Calculated properties

With GGA-PBEsol, we obtain for WNi3Pt3Cu5 [Cm] a ΔH_mix relative to WPt6Cu5 (Cmmm) and WNi6Cu5 (Cmmm) of -0.170 meV per atom.